First-principles data

Hf2GaC in R-3m, neutral C-site vacancy, 28-atom cell, from the pure elements; HSE06 (remark: doubtful: it includes the strain energy of another functional's geometry); formation enthalpy: 3.43 eV
Ta2Ti3C5 in R-3m, neutral Ti-site vacancy (site 2 of 2), 40-atom cell, from the pure elements; LDA (remark: doubtful: it includes the strain energy of another functional's geometry); formation enthalpy: 8.13 eV
Au2Ni3Sn2 in R-3m, neutral Ni-on-Au antisite, 28-atom cell, from the pure elements; HSE06 (remark: doubtful: it includes the strain energy of another functional's geometry); formation enthalpy: 0.53 eV
Hf3SnSSe7 in P3m1, neutral Sn-on-Hf antisite defect (site 3 of 3), 36-atom cell, from the pure elements; MACE-MPA-0+D3(BJ) (machine-learned potential); formation enthalpy: 3.42 eV
Y9Al3N2 in P-3m1, neutral Al-on-Y antisite defect (13-fold site), 28-atom cell, from the pure elements; vdW-DF3-opt1 (remark: doubtful: it includes the strain energy of another functional's geometry); formation enthalpy: 0.51 eV
LaAu2Zn2 in I4/mmm, neutral Au-site vacancy, 25-atom cell, from the pure elements; r2SCAN+SOC (remark: doubtful: it includes the strain energy of another functional's geometry); formation enthalpy: 1.71 eV
Sr2Zn3Ga5 in P-4m2, neutral Ga-site vacancy (site 4 of 4), 30-atom cell, from the pure elements; r2SCAN; formation enthalpy: 1.18 eV
CaMo6Te6 in P-6, neutral Te-site vacancy (site 2 of 2), 26-atom cell, from the pure elements; r2SCAN; formation enthalpy: 2.65 eV